crystal & system & theory & remark & energy of the pre-reaction complex relative to the gas-phase molecule and the bare glass [eV] \\
\hline
a-As₂Se₃ & reaction As-Se + HF → As-F + H-Se of one molecule with one As-Se bond, at one 2.49 Å bond picked for a low transition state, with the attacked As bonded to 3 Se, and the leaving Se to 2 As at an angle of 90° to the bond & PBE0-D3(BJ) on r2SCAN+rVV10 geometries & not checked against measurements; a learned potential made the glass & -0.24 \\
a-La₂Si₂O₇ & reaction La-O + NH3 → La-NH2 + H-O of one molecule with one La-O bond, at one 2.36 Å bond picked for a low transition state, with the attacked La bonded to 7 O, and the leaving O to 3 La at angles of 109° and 110° to the bond & rev-vdW-DF2 on r2SCAN+rVV10 geometries & not checked against measurements; a learned potential made the glass; other bonds change too; the search is unsure in glasses with a metal & 0.14 \\
amorphous InGaZnO4 & reaction Zn-O + NH3 → Zn-NH2 + H-O of one molecule with one Zn-O bond, at one 1.97 Å bond picked for a low transition state, with the attacked Zn bonded to 5 O, and the leaving O to 2 Zn, 1 Ga and 1 In at angles of 91°, 104° and 148° to the bond & PBE0-D3(BJ) on r2SCAN+rVV10 geometries & not checked against measurements; a learned potential made the glass; other bonds change too; the search is unsure in glasses with a metal; includes a lasting rearrangement of the glass & -0.64 \\
a-Zn₂SiO₄ & reaction Si-O + H2 → Si-H + H-O of one molecule with one Si-O bond, at one 1.61 Å bond picked as typical, with the attacked Si bonded to 4 O, and the leaving O to 1 Si and 2 Zn at angles of 118° and 148° to the bond & r2SCAN+rVV10 & not checked against measurements; a learned potential made the glass; the search is unsure in glasses with a metal & -0.12 \\
a-GeO₂ & reaction Ge-O + CH3OH → Ge-OCH3 + H-O of one molecule with one Ge-O bond, at one 1.77 Å bond picked for a low transition state, with the attacked Ge bonded to 4 O, and the leaving O to 2 Ge at an angle of 124° to the bond & rev-vdW-DF2 on r2SCAN+rVV10 geometries & not checked against measurements; a learned potential made the glass; other bonds change too & -0.90 \\
a-SiO₂ with a low mass density & reaction Si-O + H2 → Si-H + H-O of one molecule with one Si-O bond, at one 1.62 Å bond picked as typical, with the attacked Si bonded to 4 O, and the leaving O to 2 Si at an angle of 129° to the bond & r2SCAN on r2SCAN+rVV10 geometries & not checked against measurements; the glass is a bond-switching model & -0.02 \\
borophosphosilicate glass with a 3:2:14 molar ratio of boron to phosphorus to silicon (model composition Si₂₈B₆P₄O₇₅) & reaction B-O + H2S → B-SH + H-O of one molecule with one B-O bond, at one 1.36 Å bond picked for a low product, with the attacked B bonded to 3 O, and the leaving O to 1 B and 1 Si at an angle of 149° to the bond & r2SCAN+rVV10 & not checked against measurements; the glass is a bond-switching model & -0.34 \\
amorphous Na2Si2O5 & reaction Si-O + HF → Si-F + H-O of one molecule with one Si-O bond, at one 1.64 Å bond picked as typical, with the attacked Si bonded to 4 O, and the leaving O to 2 Si at an angle of 130° to the bond & PBE0-D3(BJ) on r2SCAN+rVV10 geometries & not checked against measurements; a learned potential made the glass; other bonds change too; the search is unsure in glasses with a metal & -0.98 \\
BSG dielectric containing four boron atoms per 15 silicon atoms (represented by Si₃₀B₈O₇₂) & reaction Si-O + NH3 → Si-NH2 + H-O of one molecule with one Si-O bond, at one 1.61 Å bond picked as typical, with the attacked Si bonded to 4 O, and the leaving O to 2 Si at an angle of 144° to the bond & r2SCAN+rVV10 & not checked against measurements; the glass is a bond-switching model & -0.40 \\
methyl-terminated OSG (SiCOH) with Me/Si ≈ 0.33 (Si₃₀C₁₀O₅₅H₃₀ cell) & reaction Si-CH3 + HBr → Si-Br + CH4 of one molecule with one Si-CH3 bond, at one 1.83 Å bond picked for a low transition state, with the attacked Si bonded to 3 O and 1 C, and the leaving C to 3 H and 1 Si at angles of 110°, 110° and 112° to the bond & rev-vdW-DF2 on r2SCAN+rVV10 geometries & not checked against measurements; the glass is a bond-switching model & -0.20 \\
a-Al₂SiO₅ & reaction Si-O + H2 → Si-H + H-O of one molecule with one Si-O bond, at one 1.57 Å bond picked for a low transition state, with the attacked Si bonded to 4 O, and the leaving O to 1 Si and 1 Al at an angle of 147° to the bond & r2SCAN+rVV10 & not checked against measurements; a learned potential made the glass; the search is unsure in glasses with a metal & 0.08 \\
a-Zr₂Al₂O₇ & reaction Zr-O + NH3 → Zr-NH2 + H-O of one molecule with one Zr-O bond, at one 2.17 Å bond picked for a low transition state, with the attacked Zr bonded to 7 O, and the leaving O to 1 Al and 2 Zr at angles of 99° and 138° to the bond & rev-vdW-DF2 on r2SCAN+rVV10 geometries & not checked against measurements; a learned potential made the glass; the search is unsure in glasses with a metal & -0.01 \\